Computed values

With SevenNet-0 (machine-learned potential), we obtain for Be<sub>2</sub>ZnSe<sub>2</sub>Te (space group I-4m2, #119) a bulk modulus K of 68 GPa. Calculations on the rubidium mercury fluoride Rb<sub>2</sub>HgF<sub>6</sub> (space group Fm-3m, #225) (-0.8% strain applied along the [001] axis) with PBEsol yield a cell volume per atom of 18.1 A^3/atom. Calculations on AlRu<sub>7</sub> intermetallic (space group Fm-3m, #225) with PET-OMat-S (machine-learned potential) yield a cell volume per atom of 13.9 A^3/atom. With r²SCAN, we obtain for In<sub>5</sub>AlP<sub>4</sub>Sb<sub>2</sub> (space group P3m1, #156) an elastic stiffness constant C<sub>44</sub> of 25.19 GPa, a Poisson's ratio from the Hill-averaged bulk and shear moduli of 0.290, a H<sub>V</sub> (empirical estimate) of 4.370 GPa, a v<sub>L</sub> (polycrystal) of 4.501 km/s, a speed of sound (shear waves, polycrystal) of 2.448 km/s and a Debye characteristic temperature from elastic data of 268.6 K. With HSE06+D3(BJ), we obtain for C<sub>20</sub>H<sub>17</sub>N<sub>3</sub>O<sub>3</sub> (space group P1, #1) a calculated lowest direct bandgap of 4.119 eV. With PBEsol, we obtain for VNi<sub>7</sub> intermetallic (space group P-6m2, #187) a polycrystalline shear modulus in the Voigt-Reuss-Hill approximation of 91.87 GPa, a Young's modulus E in the Hill approximation of 244.2 GPa, an elastic stiffness constant C<sub>11</sub> of 377.7 GPa, an elastic stiffness constant C<sub>12</sub> of 183.6 GPa, an elastic stiffness constant C<sub>13</sub> of 148.7 GPa and an elastic stiffness constant C<sub>33</sub> of 426.2 GPa. Calculations on Hf<sub>2</sub>RuPdBi<sub>2</sub> intermetallic (space group I-42d, #122) with PET-MAD-S 1.6 (machine-learned potential) yield a cell volume per atom of 21.8 A^3/atom. Calculations on Ba<sub>3</sub>SrTaNbO<sub>9</sub> (space group P3m1, #156) (under biaxial strain of +2% in the (0001) plane) with HSE06 yield an ε<sub>zz</sub> (z normal to the (0001) plane) of -2.456 %. With SCAN+rVV10, we obtain for TaAlRu (space group Pmma) a formation energy of -0.36 eV per atom. With PBEsol, we obtain for Ga<sub>4</sub>SbBi<sub>3</sub> (space group R3m, #160) a cell volume per atom of 30.9 A^3/atom. With PBEsol, we obtain for Ge<sub>2</sub>Si<sub>3</sub>C<sub>2</sub> (space group R3m, #160) (at 1.5 GPa) a density of states within about 0.4 eV of the Fermi energy of 0.181 states/eV per atom. Calculations on Ir<sub>4</sub>BSi (space group C2/m, #12) with PBEsol yield a cell volume per atom of 13.6 A^3/atom.